{"formula": "rhombohedral In2STe2", "sg": "R-3m", "xc": "DFT-r2SCAN", "DOS within ~0.2 eV of E_F [states/eV per atom]": 0.225}
{"formula": "orthorhombic Ti5Pb", "sg": "Cmmm", "xc": "DFT (LDA)", "DOS within ~0.2 eV of E_F [states/eV per atom]": 1.313}
{"formula": "orthorhombic BaZn2Si", "sg": "Pmmn", "xc": "PET-OMat-S (machine-learned potential)", "G_Hill [GPa]": 28.33, "Hill Young's modulus E_H [GPa]": 69.82, "energy per atom referenced to the R3m structure [meV atom⁻¹]": 1.86, "ν (Hill average)": 0.232, "polycrystalline longitudinal sound velocity [km s⁻¹]": 3.904, "speed of sound (shear waves, polycrystal) [km s⁻¹]": 2.305}
{"formula": "rhombohedral NaYSSe", "sg": "R3m", "xc": "SevenNet-l3i5 (machine-learned potential)", "remark": "without LO-TO splitting", "maximum zone-center phonon frequency (no LO-TO splitting) [cm⁻¹]": 251}
{"formula": "orthorhombic Ga4AlAs2Sb3", "sg": "Imm2", "xc": "DFT-HSE06", "computed VBM–CBM gap [eV]": 0.8}
{"formula": "monoclinic Ag3Al5", "sg": "Cm", "xc": "HISS", "computed VBM–CBM gap [eV]": 0.0}
{"formula": "tetragonal In2AlP3", "sg": "I4/mmm", "xc": "BLYP", "computed VBM–CBM gap [eV]": 0.0}
{"formula": "tetragonal CoPt7", "sg": "I4/mmm", "case": "-0.8% isotropic strain within the (001) plane", "xc": "DFT-PBEsol", "lattice constant a [Å]": 3.841, "length of lattice vector c [Å]": 15.67, "crystallographic density D_x [g/cc]": 20.47, "average nearest-neighbour interatomic distance [Å]": 2.697, "shortest bond length from Co to its first coordination sphere [Å]": 2.690, "maximum distance from Co to its first-shell neighbors [Å]": 2.716}
{"formula": "rhombohedral BN", "sg": "R3m", "xc": "MVS", "computed VBM–CBM gap [eV]": 5.8, "experimental value": "BN (hexagonal, P63/mmc): band gap = 6.4 eV (approximate)"}
{"formula": "triclinic TeSe3O", "sg": "P1", "case": "P = 4 GPa", "xc": "DFT-PBEsol", "conduction-band effective mass [mₑ]": 0.46}
{"formula": "orthorhombic Au7AgCoSn3", "sg": "Imm2", "xc": "optPBE-vdW", "remark": "doubtful", "DOS within ~0.4 eV of E_F [states/eV per atom]": 0.488, "spin polarization near E_F [%]": -36.97}
{"formula": "tetragonal ScTiPd6", "sg": "P4/mmm", "case": "+1% isotropic strain within the (001) plane", "xc": "DFT-r2SCAN", "remark": "doubtful", "DOS within ~0.2 eV of E_F [states/eV per atom]": 0.462}